Simulation summary

When the recoil ejection of S from the surface of initially bare Mo(100), then modified (added S: 15.2 per nm²) (kick along the outward normal to the S atom, which has 3 S-Mo bonds to the surface and is outermost, 0.79 nm² cell at 0 K, one trajectory after a recoil of 6.365 eV) is calculated with r2SCAN molecular dynamics, the surface-normal KE of S (t = 8.87 fs) is 4.99 eV, the surface-normal KE of S (t = 19.84 fs) is 2.84 eV, the surface-normal KE of S (t = 35.14 fs) is 1.30 eV, the surface-normal KE of S (t = 56.75 fs) is 0.67 eV and the surface-normal KE of S (t = 82.22 fs) is 0.41 eV.